DFT results

Calculations on the etch step Cl(g) → Cl (on the site's own Si), with the surface's Si-Si and Si-Si (the named bond) parted (the first reaction of Cl• near the Si-Si back bond of (*Si)2SiCl2; once the site has reacted with 1 Cl2) on mono-Cl-terminated Si(111), one Cl per top-layer Si (1.15 nm² cell) with rev-vdW-DF2//r²SCAN+rVV10 (remark: not checked against measurements; an adsorbed atom starts beneath the surface; includes the strain of a crowded layer; without the halogen atom's spin-orbit coupling) yield a reactant adsorption energy before reaction (negative means binding) of -0.52 eV.

With harmonic transition-state theory on rev-vdW-DF2, we obtain for CHCHCHC* → CCHCHC* + H* on Al/Ni-terminated NiAl(110) (remark: this method missed its lab check on barriers) a log10 of the forward rate constant in s⁻¹ at 200 °C of 6.5, a log10 of the forward rate constant in s⁻¹ at 300 °C of 7.7, a log10 of the forward rate constant in s⁻¹ at 400 °C of 8.5 and a log10(k_rev/s⁻¹) at 300 °C, per site at unit coverages of 8.9.

With rev-vdW-DF2, we obtain for PhSH adsorbed on bare Mo(110) (coverage 0.89 per nm², intact) (remark: the same calculation in r2SCAN+rVV10 missed its lab check; at best metastable, as a reacted form is lower in r2SCAN+rVV10) an electronic adsorption energy ΔE_ads, exothermic negative of -3.44 eV.

With r²SCAN+rVV10, we obtain for unsupported defect-free hexagonal BL SiO2 carrying a single helium atom (in its physisorption well) a distance along the surface normal from the sheet mid-plane of 3.90 Å, a QTAIM charge of He of -0.01 e, a shortest distance between the guest He and the O atoms of the sheet of 3.14 Å, a maximum displacement d_max of any atom in the sheet of 0.02 Å and a total spin magnetic moment of 0.00 μ_B.

With transition-state theory on optB88-vdW//r²SCAN+rVV10, we obtain for the reaction BuSH → SBu* + H* (by S-H scission; BuSH = butanethiol) on Cu2O(100) with a bridging OH density of 5.6 nm⁻², as a model of the native oxide on Cu (1.43 nm² cell, gas at 10 Pa) (remark: r2SCAN+rVV10 missed its lab check on sticking probabilities; with estimated vibrations) a base-10 logarithm of the unimolecular rate constant from the adsorbed state in s⁻¹ at 250 °C of 6.6.

Calculations on the defect complex of Al_Si with off-centre O_Ni in nickel monosilicide [Pnma] (MnP type structure, 96-site supercell, 3.64 Å apart, on lattice sites 4.09 Å apart, sharing no host neighbours, O beside 3 Si) with r2SCAN meta-GGA yield a closest O-Si contact of 1.74 Å and a distance of the oxygen atom from its nominal lattice position of 1.12 Å.

Calculations on HfCl4 adsorbed on a full inhibitor layer of (dimethylamino)trimethylsilane (bound by SiMe3(NMe2) → SiC5H14N* + ½ H2; 2.0 per nm²), less one molecule per cell, on clean Cu(100) (1.01 nm² cell) with r²SCAN+rVV10 yield a shortest Cl–Cu distance between the molecule and the surface (Cl in the molecule, Cu in the surface) of 2.45 Å, a shortest Hf–Cu distance between the molecule and the surface (Hf in the molecule, Cu in the surface) of 2.42 Å, a height of the precursor Hf atom above the topmost heavy atom of the undisturbed layer of -2.5 Å and a net Bader charge of the adsorbed molecule of -0.54 e.

Calculations on intralayer interstitial O in free-standing monolayer MoS2 (2H phase) with r²SCAN+rVV10 (remark: the same atoms are lower as another defect; such values missed their lab check) yield a (0/+1) defect level above the top of the valence band of -0.28 eV, a (0/+1) defect level below the bottom of the conduction band of 2.04 eV, a defect level ε(+1/0) with respect to the vacuum level of -6.44 eV, a (-1/0) defect level above the top of the valence band of 2.13 eV, a (-1/0) defect level below the bottom of the conduction band of -0.36 eV and a defect level ε(0/-1) with respect to the vacuum level of -4.03 eV.

Calculations on a free-standing (100) film of 8 cation layers cut from non-polar orthorhombic (Pbcn) ZrO2 (indexed on a 5.0 × 5.6 × 5.2 Å cell, bare) with r²SCAN+rVV10 (remark: not checked against measurements; the Pbcn crystal isn't quite a minimum; it may have no barrier to the lower form; only metastable) yield a mean d(M–O_2c) at the surface of 1.98 Å, an average Bader charge of surface O_2c of -1.20 e, a mean d(M–O_4c) at the surface of 2.29 Å and an average Bader charge of surface O_4c of -1.39 e.

With RPBE//rev-vdW-DF2, we obtain for Ni(CH2CCH2) on δ-Ni2Si(100), Ni-terminated, in the b < a < c axis setting (remark: the same calculation in rev-vdW-DF2 missed its lab check) a formation energy relative to Ni(s), CH4(g) and H2(g) of 3.87 eV.

With scalar-relativistic r²SCAN, we obtain for an isolated Ne⁰–Si⁰ atom pair (lowest electronic state found, positive if the Si end is positive) a dipole at 0.35 Å internuclear separation of -3.30 D, a dipole at 0.4 Å internuclear separation of -3.36 D, a dipole at 0.45 Å internuclear separation of -3.36 D, a dipole at 0.5 Å internuclear separation of -3.38 D, a dipole at 0.6 Å internuclear separation of -1.38 D and a dipole at 0.7 Å internuclear separation of -3.09 D.

With PBE0-D3(BJ) on r²SCAN+rVV10 geometries, we obtain for the reaction Si-H + H2O → Si-OH + H2 of one molecule with one Si-H bond in amorphous SiCN:H with a hydrogen content of 21 at.% (simulation cell Si46N32C26H28) (at one 1.49 Å bond picked as typical, with the attacked Si bonded to 1 H, 1 N and 2 C, and the leaving H to 1 Si) (remark: barely checked against measurements; the glass is a bond-switching model; this glass's gap and easiest reactions may be those of defects; probably about 0.2 eV too low, to judge by coupled cluster on molecules) an E(TS) − E(free molecule) − E(empty glass) of 1.45 eV.